DFT-HSE06 gives neutral Hᵢ in GeSi₅ (No. 21) (Si-rich environment, 48 atoms per supercell) (remark: doubtful: it includes the strain energy of another functional's geometry) an E_form of 1.9 eV.
SevenNet-l3i5 (machine-learned potential) predicts that a neutral O vacancy in Ba2LaRuO6 (R-3) (30-atom cell, from the pure elements) (remark: not the ground state) has an E_form of 3.3 eV.
DFT-r2SCAN predicts that neutral Ge_{Zr} in TaZr₂Ge₂ (No. 127) (40-atom supercell, elemental reference states) has an E_form of 4.1 eV.
rev-vdW-DF2 predicts that a neutral Cu vacancy (next to 12 Au) in Au8Cu3 (C2/m) (33-atom cell, Cu-rich) (remark: doubtful: it includes the strain energy of another functional's geometry) has an E_form of 0.6 eV.